DFT results

wurtzite gallium mononitride (space group P6₃mc), Zn_Ga-Zn_Ga complex, charge 0, spin 1, about Cs symmetry, nucleus: Ga with 4 N at 1.92 to 1.97 Å, 3.3 Å from the atom with the most spin by HSE06 hybrid DFT (remark: probably depends on the cell's size; the isotropic part lacks core polarization) => isotropic ⁶⁹Ga hyperfine coupling a -19.3 MHz, axial ⁶⁹Ga hyperfine coupling b (A∥ = a + 2b) 0.61 MHz